When francisite-type YCu₃O₂(SeO₃)₂Cl is calculated with r²SCAN, the Y root mean square displacement (1D RMSD) at 298 K is 0.077 Å, the Cu root mean square displacement (1D RMSD) at 298 K is 0.104 Å, the Se root mean square displacement (1D RMSD) at 298 K is 0.082 Å, the Cl root mean square displacement (1D RMSD) at 298 K is 0.211 Å and the O root mean square displacement (1D RMSD) at 298 K is 0.104 Å. We ran r²SCAN on Al₂CO (space group P4̄m2) and found that its constant-volume specific heat capacity at 298 K is 0.800 J/g·K. When Hf₂TiNi₂Rh₂As₄ (space group Pm) is calculated with r²SCAN, the RMS atomic displacement (Hf, a axis, 298 K) is 0.070 Å, the Hf rms displacement from equilibrium along b, ⟨u_b²⟩^(1/2), at 298 K is 0.071 Å, the rms displacement of Hf along c at 298 K is 0.066 Å, the RMS atomic displacement (Ti, a axis, 298 K) is 0.070 Å, the Ti rms displacement from equilibrium along b, ⟨u_b²⟩^(1/2), at 298 K is 0.076 Å and the rms displacement of Ti along c at 298 K is 0.073 Å. When holes in Li3N (space group P6/mmm) is calculated with r2SCAN with spin–orbit coupling, the absolute Seebeck coefficient S(T = 900 K) at doping level N = 1e+18 cm⁻³ is 783 μV/K, the absolute Seebeck coefficient S(T = 900 K) at doping level N = 1e+19 cm⁻³ is 587 μV/K, the absolute Seebeck coefficient S(T = 900 K) at doping level N = 1e+20 cm⁻³ is 390 μV/K and the absolute Seebeck coefficient S(T = 900 K) at doping level N = 1e+21 cm⁻³ is 203 μV/K. We ran r²SCAN on AgAuF6 (space group R-3) and found that its static dielectric constant ε0 is 13.3. We ran r²SCAN on VO₂F (space group Cc) (600 K) and found that its cubic anharmonic force as a percentage of the harmonic force at classical thermal displacements is 21, its four-phonon scattering as a percentage of all scattering of heat-carrying phonons is 18 and its wave-like tunneling share of κL in percent is 27. When Sc₂S₃ (space group C2/c) is calculated with r²SCAN, the mean on-site force constant Φii of Sc is 134 N/m and the mean on-site force constant Φii of S is 118 N/m. When YCuS₂ (space group P2₁2₁2₁) (300 K) is calculated with r²SCAN, the lattice heat conductivity is 1.1 W m⁻¹ K⁻¹, the lattice thermal conductivity κl in the absence of isotopic disorder is 1.1 W m⁻¹ K⁻¹, the lattice thermal conductivity κL for 100 nm grains is 0.89 W m⁻¹ K⁻¹, the phonon thermal diffusivity Dph is 0.56 mm²/s, the CV per unit volume is 1.92 MJ/(m³ K) and the heat-capacity-weighted anharmonic linewidth (% of frequency) is 6.7.